PBE gives hexagonal TaNbC2 (space group P-6m2) a density of states within about 0.4 eV of the Fermi energy of 0.741 states/eV per atom.

PBE predicts that a (11-20)-oriented surface of rhombohedral NiAl3 (space group R-3m) (5.7 Å thick film) has a WF of 4.26 eV.

PBEsol predicts that the (111) surface of antifluorite Li2S (space group Fm-3m) (16.5 Å film) has a theoretical Eg^dir of 3.593 eV.

PBEsol predicts that a (11-20)-oriented surface of hexagonal FeCo (space group P-6m2) (8.5 Å thick film) (remark: doubtful) has a density of states within about 0.2 eV of the Fermi energy of 2.348 states/eV per atom.

LDA gives a (010)-oriented surface of monoclinic HfTiN2 (space group C2/m) (6.1 Å thick film) an E_surf of 3.27 J/m².

PBEsol gives Ta2NbN3 (space group Imm2) a lattice parameter a of 5.792 angstrom, a lattice constant b of 8.984 angstrom, a cell parameter along the c axis of 5.186 angstrom, a density of 12.23 g/cc, a mean nearest-neighbor separation of 2.074 angstrom and a min. internuclear distance of 2.033 angstrom.

PBE+D3(BJ) predicts that a (001)-oriented surface of monoclinic Hg2P3Cl (space group C2/c) (15.0 Å thick film) (remark: doubtful: a missing or small moment may come from starting with too little spin, or none) has a WF of 5.07 eV.

PBE+D3(BJ) predicts that a (110)-oriented surface of cubic AlN (space group F-43m) (13.8 Å thick film) (remark: doubtful: it includes the strain energy of another functional's geometry) has an E_surf of 2.79 J/m².